{"compound": "scandium indium nitride ScInN2", "space_group": "Pmc2_1, no. 26", "method": "DFT (r2SCAN)", "directionally averaged hole effective mass (harmonic mean) [mₑ]": 1.617, "VRH shear modulus G [GPa]": 47.29, "polycrystalline Young's modulus (Hill) [GPa]": 127.7, "isotropic Poisson ratio (VRH)": 0.350, "longitudinal wave speed cL in a polycrystal [km s⁻¹]": 6.279, "polycrystalline transverse sound velocity [km s⁻¹]": 3.018}
{"compound": "magnesium zinc sulfide MgZnS2", "space_group": "Cm, no. 8", "method": "DFT (PBEsol)", "directionally averaged hole effective mass (harmonic mean) [mₑ]": 0.522}
{"compound": "K2HfH4F2", "space_group": "Amm2", "method": "TASK", "directionally averaged hole effective mass (harmonic mean) [mₑ]": 1.762}
{"compound": "B4P3Sb", "space_group": "I-42m, no. 121", "method": "HLE16", "directionally averaged hole effective mass (harmonic mean) [mₑ]": 0.290}
{"compound": "barium calcium cadmium arsenide BaCaCdAs2", "space_group": "Cmc2_1, no. 36", "method": "DFT (r2SCAN)", "directionally averaged hole effective mass (harmonic mean) [mₑ]": 0.269}
{"compound": "ZnSiO3", "space_group": "Ibam", "method": "DFT (r2SCAN)", "remark": "doubtful: the cells may differ in a second way, such as a distortion that only some of them made, so their differences needn't come from the stated change", "directionally averaged hole effective mass (harmonic mean) [mₑ]": 1.581}
{"compound": "SnSi3Se8", "space_group": "C2, no. 5", "method": "DFT (LDA)", "remark": "doubtful", "directionally averaged hole effective mass (harmonic mean) [mₑ]": 0.598}
{"compound": "lanthanum aluminum gallium oxide La2AlGaO6", "space_group": "P2_1/c, no. 14", "method": "DFT (PBEsol)", "remark": "doubtful", "directionally averaged hole effective mass (harmonic mean) [mₑ]": 1.511}
{"compound": "Sn4GeS4Se6", "space_group": "Cm, no. 8", "method": "GLLB-SC", "directionally averaged hole effective mass (harmonic mean) [mₑ]": 0.536}
{"compound": "lithium thallium chloride LiTlCl4", "space_group": "C2/m, no. 12", "system": "freestanding sheet, N = 2 layers", "method": "HISS", "remark": "doubtful", "directionally averaged hole effective mass (harmonic mean) [mₑ]": 1.473}
{"compound": "TiGeTe4", "space_group": "Cmc2_1, no. 36", "system": "freestanding sheet, N = 2 layers", "method": "r2SCAN+D3(BJ)", "remark": "doubtful", "directionally averaged hole effective mass (harmonic mean) [mₑ]": 0.667}
{"compound": "ScSeCl", "space_group": "Pmmn", "system": "sheet, 1 layer", "method": "r2SCAN+D3(BJ)", "directionally averaged hole effective mass (harmonic mean) [mₑ]": 0.366}
{"compound": "Sr4NbSb3O14", "space_group": "Cm, no. 8", "method": "DFT (PBEsol)", "remark": "doubtful", "directionally averaged hole effective mass (harmonic mean) [mₑ]": 1.579}
{"compound": "Ca5MgTe5S", "space_group": "Cm, no. 8", "method": "hybrid DFT (HSE06)", "directionally averaged hole effective mass (harmonic mean) [mₑ]": 0.413}
{"compound": "Sr4PbS5", "space_group": "I4/mmm", "method": "optB86b-vdW", "directionally averaged hole effective mass (harmonic mean) [mₑ]": 0.251}
{"compound": "hafnium(IV) sulfide", "space_group": "R-3m, no. 166", "method": "r2SCAN+rVV10", "directionally averaged hole effective mass (harmonic mean) [mₑ]": 0.798}
{"compound": "lanthanum scandium aluminum oxide La2ScAlO6", "space_group": "R-3, no. 148", "method": "DFT (r2SCAN)", "remark": "doubtful", "directionally averaged hole effective mass (harmonic mean) [mₑ]": 1.065}
{"compound": "SiGeSb2Se6", "space_group": "R3, no. 146", "method": "TASK", "directionally averaged hole effective mass (harmonic mean) [mₑ]": 0.639}
{"compound": "SnGeS2Se2", "space_group": "P2_1/m, no. 11", "system": "freestanding sheet, N = 4 layers", "method": "r2SCAN+rVV10", "directionally averaged hole effective mass (harmonic mean) [mₑ]": 0.440}
{"compound": "Cs2UI2Br4", "space_group": "I4/mmm, no. 139", "method": "AM05+U+SOC", "directionally averaged hole effective mass (harmonic mean) [mₑ]": 0.969, "largest atomic spin magnetic moment [Bohr magnetons]": 1.537, "maximum absolute local orbital moment [Bohr magnetons]": 2.341}
{"compound": "Cs4Pd2Te3Se", "space_group": "Pm", "method": "DFT (r2SCAN)", "directionally averaged hole effective mass (harmonic mean) [mₑ]": 2.335, "VRH shear modulus G [GPa]": 7.23, "polycrystalline Young's modulus (Hill) [GPa]": 19.67, "isotropic Poisson ratio (VRH)": 0.360, "longitudinal wave speed cL in a polycrystal [km s⁻¹]": 2.477, "polycrystalline transverse sound velocity [km s⁻¹]": 1.157}
{"compound": "MoSSe", "space_group": "R3m, no. 160", "system": "freestanding sheet, N = 4 layers", "method": "optB88-vdW", "directionally averaged hole effective mass (harmonic mean) [mₑ]": 0.769}
{"compound": "In3Ga3PAs5", "space_group": "P1, no. 1", "method": "DFT (r2SCAN)", "directionally averaged hole effective mass (harmonic mean) [mₑ]": 0.090, "Ga6PAs5–In6PAs5 mixing energy (Cm endmembers as reference) [meV atom⁻¹]": 22.25}
{"compound": "B5PAs3Sb", "space_group": "R3m", "method": "r2SCAN+D3(BJ)-ATM", "directionally averaged hole effective mass (harmonic mean) [mₑ]": 0.276}